When monoclinic Ga₅ScN₆ [Cm, no. 8] is calculated with GGA-PBEsol, the longitudinal sound velocity vl (polycrystalline) is 7.153 km s⁻¹, the shear sound speed (polycrystalline) is 3.809 km s⁻¹ and the elastic Debye temperature θD is 556.0 K.
When orthorhombic Al₆In₂AgZn [Amm2, no. 38] is calculated with HSE, the longitudinal sound velocity vl (polycrystalline) is 4.622 km s⁻¹, the shear sound speed (polycrystalline) is 2.469 km s⁻¹ and the elastic Debye temperature θD is 304.0 K.
We ran PET-OMat-S (machine-learned potential) on cubic InNiCoMn [F-43m, no. 216] and found that its longitudinal sound velocity vl (polycrystalline) is 5.047 km s⁻¹, its shear sound speed (polycrystalline) is 2.607 km s⁻¹ and its elastic Debye temperature θD is 363.8 K.
We ran GGA-PBEsol on hexagonal ordered KSe₀.₅S₀.₅ [P6₃mc, no. 186] and found that its longitudinal sound velocity vl (polycrystalline) is 3.440 km s⁻¹, its shear sound speed (polycrystalline) is 1.970 km s⁻¹ and its elastic Debye temperature θD is 207.4 K.